Calculated properties

C54 titanium digermanide was studied in DFT-PBE, where its density of states within about 0.2 eV of the Fermi energy equals 0.339 states/eV per atom. The (111) face of HgPt3 (Pm-3m, No. 221) (11.5-Å-thick slab) was studied in WC, where its density of states within about 0.2 eV of the Fermi energy equals 1.025 states/eV per atom. The (0001) face of Cr2CN (P-3m1, No. 164) (8.1-Å-thick slab) was studied in DFT-PBE, where its density of states within about 0.2 eV of the Fermi energy equals 0.686 states/eV per atom and its maximum atom-resolved spin moment equals 0.000 Bohr magnetons. WGeSi (I4mm, No. 107) was studied in DFT (LDA), where its density of states within about 0.2 eV of the Fermi energy equals 0.169 states/eV per atom and its average Fermi velocity equals 4.904 10⁵ m/s.